First-principles data

r2SCAN+rVV10 run on GeSe (amorphous), reaction Ge-Se + NH3 → Ge-NH2 + H-Se of one molecule with one Ge-Se bond, at the saddle point for breaking a typical 2.4 Å bond between the Ge under attack (4 Se neighbors) and the leaving Se (2 Ge neighbors, bond angle 98°) (remark: a learned potential made the glass; a higher saddle may lie on the way) finished: net Bader charge of the germanium atom under attack = 1.24 e, Bader effective charge of the departing Se atom = -0.32 e, Bader charge q of the N from the incoming molecule = -1.33 e, Bader charge on the transferred H atom = 0.07 e
r2SCAN+rVV10 run on GeSe2 (amorphous), reaction Ge-Se + H2 → Ge-H + H-Se of one molecule with one Ge-Se bond, product state, one 2.4 Å Ge–Se bond chosen for a low-energy product, attacked Ge bonded to 4 Se, leaving Se bonded to 2 Ge at 79° to the reacting bond (remark: a learned potential made the glass) finished: net Bader charge of the germanium atom under attack = 1.07 e, Bader effective charge of the departing Se atom = -0.18 e, q_Bader(attacking H of the molecule) = -0.25 e, Bader charge on the transferred H atom = -0.03 e
r2SCAN+rVV10 run on GeS2 (amorphous), reaction Ge-S + HCl → Ge-Cl + H-S of one molecule with one Ge-S bond, clean site, no molecule yet, reactive Ge–S bond of 2.14 Å, one chosen for a low product, attacked Ge bound to 3 S, leaving S bound to 2 Ge, angle 104° to the bond (remark: a learned potential made the glass) finished: net Bader charge of the germanium atom under attack = 1.31 e, Bader effective charge of the departing S atom = -0.64 e